{"compound": "Ca2O5RbTa", "space_group": "Immm", "method": "PBEsol", "isotropic shear modulus μ (Hill approximation) [GPa]": 61.76, "modulus of elasticity (Hill average) [GPa]": 157.7, "ν_H": 0.277, "longitudinal sound velocity v_l (polycrystalline) [km/s]": 6.073, "polycrystalline transverse sound velocity [km/s]": 3.373}
{"compound": "ordered LiIn0.5Ga0.5Te2", "space_group": "I-4", "method": "r2SCAN", "calculated smallest valence-to-conduction band gap at the same k-point [eV]": 2.048}
{"compound": "PtRhTaZn", "space_group": "I-4m2", "method": "LDA (VWN)", "mean density of states in a window of roughly ±0.2 eV centred on E_F [states/eV per atom]": 0.374, "Fermi-surface average of v_F [10⁵ m/s]": 3.068}
{"compound": "CuHfPtSi2", "space_group": "I-4m2", "method": "r2SCAN", "lowest Γ-point phonon frequency excluding acoustic modes (imaginary reported as negative) [cm^-1]": 85.20}
{"compound": "BeMg2O3", "space_group": "Imm2", "method": "r²SCAN+rVV10", "ΔE_f [eV/atom]": -2.82}
{"compound": "ordered Sn0.5Ge0.4Si0.1", "space_group": "Imm2", "system": "at a pressure of 6 GPa", "method": "r2SCAN", "mean density of states in a window of roughly ±0.2 eV centred on E_F [states/eV per atom]": 0.038}
{"compound": "AuGa2LaZn", "space_group": "I-4m2", "system": "cell parameters taken from LaCuZnGa2", "method": "r²SCAN+D3(BJ)-ATM", "mean density of states in a window of roughly ±0.2 eV centred on E_F [states/eV per atom]": 0.322}
{"compound": "C2F2InO6Rb5", "space_group": "Pm", "method": "LDA", "remark": "doubtful", "reciprocal of the direction-averaged inverse hole effective mass [mₑ]": 1.957}
{"compound": "AtIPb", "space_group": "Cm", "method": "BEEF-vdW", "remark": "doubtful", "reciprocal of the direction-averaged inverse hole effective mass [mₑ]": 1.687}
{"compound": "AlB3Ga3N7", "space_group": "R3m", "system": "at a pressure of 4 GPa", "method": "HSE06", "calculated bandgap [eV]": 3.98}
{"compound": "MgHgSi2P4", "space_group": "I-4", "method": "WC", "calculated bandgap [eV]": 1.46}
{"compound": "AgB2LiSe4", "space_group": "I-4", "method": "optB86b-vdW", "average volume per atom [Å³ per atom]": 18.5}